Calculated properties

When the reaction Ga(CH3)3(g) → Ga(CH3)2* + CH3* (dissociative adsorption; Ga(CH3)2 goes to the P atom and CH3 to the In atom) at two bonded surface atoms (bare In and bare P) on clean (2×2)-reconstructed InP(111)A surface (1.80 nm² cell) is calculated with rev-vdW-DF2//r2SCAN+rVV10 (remark: not checked against measurements), the adsorption energy prior to reaction, negative for binding is -0.62 eV and the energy change on going from the separated reactants to the product is -1.06 eV.

We ran optB88-vdW on rev-vdW-DF2 geometries on an ordered monolayer of the thiol C6H5F9S (R-SH → RS* + ½ H2, R = 1H,1H,2H,2H-perfluorohexyl) on bare Au(111) (2.29 molecules per nm², 1 per cell) (remark: this kind of calculation missed its lab check; without the metal adatoms that real thiolates bind; such changes were mostly too negative; noisy by about 0.05 eV; without the herringbone reconstruction) and found that its work-function modification Δϕ due to the coating is -0.23 eV.

When O incorporated on the C sublattice adjacent to P incorporated on the Si sublattice in 3C-silicon carbide (3C polytype, charge +1, C3v symmetry) is calculated with PBEsol at r2SCAN's lattice, the mean O–Si distance (defect O to 3 Si neighbours) is 1.819 angstrom and the mean P–C distance (defect P to 3 C neighbours) is 1.835 angstrom.

We ran CCSD(T)//ωB97X-D3(BJ) on the gas-phase ligand-exchange reaction NbHCl4 + SiH4 → NbH2Cl3 + SiH3Cl (remark: not checked against measurements; its basis overbinds saddles with such heavy atoms, so the barrier is probably too low) and found that its singlet TS enthalpy relative to isolated reactants (T = 298 K) is 81.2 kJ mol⁻¹.

When the aqueous conversion of [Mg(C3H2O4)(OH)(H2O)3]⁻ (octahedral, singlet, ligand bound by 2 carboxyl O) to [Mg(C3H2O4)(OH)(H2O)2]⁻ (trigonal bipyramidal, singlet, ligand bound by 2 carboxyl O) (balanced by liquid water; ligand, in any protonation state: malonate) is calculated with ωB97M-V/SMD//B3LYP-D4 with no outer waters (remark: not checked against measurements), the ΔG° at 25 °C is -5.7 kJ mol⁻¹.

When a C atom (in C11H24HfN3; bonded to 3 H and N; one of 6 alike) of reacted HfCp(NMe2)3 (turned into C11H24HfN3 (with H from the slab, on O)) on (OH + H)/Ge(100)-(2×1) (one pair per dimer, all OH on one side of the row) (coverage 0.78 per nm²) is calculated with PBEsol ΔSCF on r2SCAN+rVV10 geometries (remark: its lab check passed, but had no case like this; other products may be lower), the binding energy Eb of the carbon 1s level with respect to the vacuum level of the surface without adsorbates (calibrated to one measured line) is 290.03 eV.

When S incorporated on the As sublattice adjacent to Zn incorporated on the Ga sublattice in zincblende gallium arsenide [F-43m] (charge 0, atom: As with 1 Zn at 2.43 Å and 3 Ga at 2.43 to 2.44 Å, 2.4 Å from the defect) is calculated with r2SCAN ΔSCF (remark: such values missed their lab check; one k-point can split like atoms by about 0.3 eV), the As 3d binding energy shift with respect to the pristine bulk is -0.27 eV, the initial-state component of the arsenic 3d XPS chemical shift, referenced to the defect-free host is -0.30 eV and the final-state term of the As 3d CLS (referenced to the defect-free bulk) is 0.03 eV.

We ran HSE06+rVV10 on r2SCAN+rVV10 geometries on one Mo atom on defect-free freestanding single-layer 1T-PtS2 (remark: the same calculation in r2SCAN+rVV10 missed its lab check; at its deepest site the atom has taken the place of one Pt, which it pushed off) and found that its binding energy at the most stable site, relative to the free atom (positive = bound) is 3.81 eV.

When cleavage of Si(OH)3-SiH2BH3⁻ at its Si-Si bond by HF2⁻ in water, as a cluster model for boron-doped silicon (3 further explicit waters, etchant at 1 mol/L, associative path) is calculated with PBE0-D3(BJ)/SMD//B3LYP-D4 (remark: this method missed its lab check; continuum solvation is poor at so high a charge), the ΔG of the reactant complex vs. separated reactants (25 °C) is 12.5 kJ mol⁻¹, the relative Gibbs energy of TS1 (Si-F formation, 25 °C, separated reactants taken as zero) is 66.6 kJ mol⁻¹, the free energy of the adduct intermediate relative to the isolated reactants at 25 °C is 56.0 kJ mol⁻¹, the G_TS2 − ΣG(isolated reactants) at 25 °C (cleavage of the Si–Si bond and transfer of H) is 122.9 kJ mol⁻¹ and the Gibbs energy ΔG of the post-reactive complex relative to the reactants at infinite separation (25 °C) is -99.2 kJ mol⁻¹.

We ran DFT-r2SCAN on mode I cleavage on (0001) in hexagonal vanadium aluminum carbide [P63/mmc] (MAX-phase structure, cut between atomic planes 2.15 Å apart, with V outermost on one side and Al on the other) (remark: r2SCAN probably overstates the clean faces' magnetism) and found that its maximum atomic moment m_max at a rigid cleavage opening of 1.4 Å is 0.49 μB, its maximum atomic moment m_max at a rigid cleavage opening of 1.9 Å is 0.51 μB, its maximum atomic moment m_max at a rigid cleavage opening of 2.6 Å is 0.49 μB, its maximum atomic moment m_max at a rigid cleavage opening of 3.6 Å is 0.47 μB and its maximum local magnetic moment at large rigid separation is 0.47 μB.

We ran DFT-r2SCAN on an O atom (neighbours Ga at 1.80 Å (which has 4 O), Ga at 1.83 Å (4 O), Zn at 2.22 Å (5 O); 3.14 Å from the defect) at an O vacancy holding one H (charge +1; as H on metal; the missing O was bonded to 3 Ga; nearest metals Ga at 1.8 Å, Ga at 1.9 Å, Ga at 2.8 Å, Ga at 3.5 Å and Ga at 3.7 Å) in gallium zinc oxide (amorphous, 2 Ga per 1 Zn) (remark: not checked against measurements; a learned potential made the glass; includes a lasting rearrangement of the glass; without the cell's charged background, about 0.2 eV higher per unit of positive charge; with the core hole its sign may differ) and found that its O 1s binding energy shift in the initial-state approximation, relative to the O mean in the pristine film is -0.19 eV and its O 1s binding energy shift in the initial-state approximation, relative to the same atom without the defect is -0.31 eV.

We ran rev-vdW-DF2 on TiI4 adsorbed on Al-terminated γ-TiAl(110) precovered with 6.6 C2H5 per nm² (1.37 nm² cell) (remark: the surface itself rearranges; the program warned about an electronic state; may include a further rebuilding of the surface) and found that its adsorbate net charge from Bader charge analysis is -0.12 e, its work function shift upon adsorption is 0.54 eV and its maximum harmonic vibrational wavenumber of the adsorbate is 318 cm^-1.

When an O atom (bonded to 1 In and 3 Ga; 3.38 Å from the defect) at an O vacancy (charge +2; the missing O was bonded to 3 In and 1 Ga; nearest metals In at 2.0 Å, In at 2.0 Å, Ga at 2.2 Å, In at 2.6 Å and Ga at 3.7 Å) in amorphous In-Ga oxide (In:Ga = 3:1) is calculated with LAK on r2SCAN geometries (remark: such values missed their lab check; a learned potential made the glass), the ¹⁷O quadrupole coupling constant (C_Q) is 2.76 MHz.

We ran RPBE on a Sn-vacancy complex in fcc nickel (in the lowest form on its migration path) and found that its solute local moment is -0.1 μB and its defect-induced change in total magnetic moment is -3.1 μB.

We ran ωB97M-V//ωB97X-D3(BJ) on the gas-phase silylation SnCl2 + SiH2Cl2 → Sn(SiHCl2)Cl + HCl and found that its κ_Eck at 100 °C for the highest-lying TS is 1.6, its κ_Eck at 200 °C for the highest-lying TS is 1.3, its κ_Eck at 300 °C for the highest-lying TS is 1.2 and its κ_Eck at 400 °C for the highest-lying TS is 1.2.

We ran RPBE on diffusion of the O interstitial or interstitialcy along the Σ11 (113)[1-10] symmetric tilt grain boundary in rock-salt TiN (remark: not checked against measurements) and found that its defect segregation energy with respect to bulk TiN (negative = bound) is -5.85 eV.